* the reaction Ru(cymene)(chd)(g) + 32 H2O(g) → Ru(s) + 16 CO2(g) + 43 H2(g), chd: 1,3-cyclohexadiene, cymene: p-cymene: optB88-vdW//rev-vdW-DF2 (remark: this method missed its lab check, putting depositions too far uphill) reaction energy from total electronic energies 14.12 eV, ΔG_rxn (200 °C, each gas at 1 bar) -6.96 eV, ΔG_rxn (300 °C, each gas at 1 bar) -9.76 eV, ΔG_rxn (400 °C, each gas at 1 bar) -12.67 eV
* reaction Mo((CH3)3CN)2Cl2(g) + 1/5 H2O(g) → Mo(s) + 2 CH3C(CH3)NH(g) + 3/5 CH3CCH(g) + 1/5 CO(g) + 2 HCl(g): rev-vdW-DF2 (remark: this method missed its lab check, putting depositions too far uphill) reaction energy from total electronic energies 4.37 eV, ΔG_rxn (200 °C, each gas at 1 bar) 1.28 eV, ΔG_rxn (300 °C, each gas at 1 bar) 0.71 eV, ΔG_rxn (400 °C, each gas at 1 bar) 0.14 eV
* reaction Rh(Me-amd)(CO)2(g) + 5/2 O3(g) → Rh(s) + CH3NC(CH3)NCH2(g) + 2 CO2(g) + 5/2 O2(g) + 1/2 H2O(g), Me-amd: N,N'-dimethylacetamidinate: rev-vdW-DF2 (remark: this method missed its lab check, putting depositions too far uphill) reaction energy from total electronic energies -8.40 eV, ΔG_rxn (200 °C, each gas at 1 bar) -9.95 eV, ΔG_rxn (300 °C, each gas at 1 bar) -10.27 eV, ΔG_rxn (400 °C, each gas at 1 bar) -10.59 eV
* the reaction Ir(C2H4)2Cp(g) + 25/4 O2(g) → Ir(s) + 2 C2H4(g) + 5 CO2(g) + 5/2 H2O(g): rev-vdW-DF2 (remark: this method missed its lab check, putting depositions too far uphill) reaction energy from total electronic energies -26.48 eV, ΔG_rxn (200 °C, each gas at 1 bar) -27.88 eV, ΔG_rxn (300 °C, each gas at 1 bar) -28.19 eV, ΔG_rxn (400 °C, each gas at 1 bar) -28.50 eV